Calculated properties

Formula; Space group; Case; Theory; Remark; Result
Zn3Cd2S3Se2; Imm2; -; HSEsol+SOC; -; CBM effective mass 0.15 m0
InAuSb; P3m1; (11-20) face, 6.1 Å thick film; HSEsol; doubtful: it includes the strain energy of another functional's geometry; surface energy per unit area 0.58 J m-2